DFT results

Crystal & Symmetry & System & Theory & Result \\
\hline
Co$_3$Pt$_2$ & P$\bar{3}$m1, No. 164 & (0001) biaxial strain, ε = +1.5% & PBEsol+SOC & magnetization M 1.09 μ_B/atom \\
Ge$_2$MgSSe$_2$ & P$\bar{3}$m1, No. 164 & - & r2SCAN meta-GGA & heat of formation -0.55 eV atom⁻¹ \\